Calculated properties

Formula & Space group & System & Method & Result \\
\hline
Ca4P2O & I4/mmm & no spin & r²SCAN & formation energy -1.91 eV atom⁻¹ \\
monoclinic WGdO$_4$Cl & C2/m, no. 12 & - & r2SCAN+U & shear modulus G 20 GPa; tensile modulus 55 GPa \\
orthorhombic V$_2$ZrC(021) & Cmmm, no. 65 & - & r2SCAN+rVV10 & WF 3.96 eV \\
trirutile-type MgBi$_2$O$_6$ & - & - & r2SCANh & atomic volume 12.5 Å^3/atom \\
orthorhombic V$_2$MnO$_5$ & Cmcm, no. 63 & - & r2SCAN+U & shear modulus G 30 GPa; tensile modulus 83 GPa \\
cubic In$_3$RhSc$_4$(321) & Im$\bar{3}$m, no. 229 & - & r²SCAN & surface energy per unit area 1.10 J/m² \\
tetragonal RhTa(101) & P4/mmm, no. 123 & - & GGA-PBEsol & surface energy per unit area 2.60 J/m² \\
orthorhombic ZnMg$_5$N$_4$ & Pmmn, no. 59 & - & r²SCAN & shear modulus G 67 GPa; tensile modulus 171 GPa \\
orthorhombic FeMnB & Fmmm, no. 69 & - & revTPSS & computed VBM–CBM gap 0.00 eV \\
tetragonal Ni$_5$Mn$_2$Si & P4/mmm, no. 123 & elements: metals & r²SCAN & ΔE for the lowest-energy site swap of two unlike atoms 0.08 eV \\
monoclinic CoNi$_9$Li$_6$O$_{20}$ & C2/m, no. 12 & - & r²SCAN & max. atomic moment 1.24 μ_B; μ_0M_s 0.18 T; magnitude of the spin polarization at the Fermi level 100 % \\
tetragonal Zr$_6$C$_2$N & P4$_2$/mnm, no. 136 & - & r²SCAN & elongation of the crystal's equilibrium form 1.18; flatness of the crystal's equilibrium form 1; relative area of the most exposed facet family in the Wulff construction 43.5 %; average surface energy γ$_{avg}$ of the Wulff particle 2.10 J/m²; ΔE$_f$ (5 nm particle) -0.642 eV atom⁻¹; Wulff shape sphericity Ψ 0.96 \\